[DFT (PBEsol)] OsSi [Pm-3m], +3% shear strain between [110] and [001] (remark: doubtful): N(E) within ~0.2 eV of E_F = 0.137 states/eV per atom
[DFT (PBE)] orthorhombic HfNb3O8 [No. 71]: volume per atom = 12.2 A^3/atom
[RPBE] Co3NiC2 [Pm], +2.4% biaxial strain in the (001) plane, other dimensions held: N(E) within ~0.2 eV of E_F = 0.756 states/eV per atom, elastic strain energy = 17.36 meV atom⁻¹, average in-plane stress (tensile positive) = 10.82 GPa
[DFT (PBE)] monoclinic W2Sn2S7Se [No. 6]: N(E) within ~0.4 eV of E_F = 0.334 states/eV per atom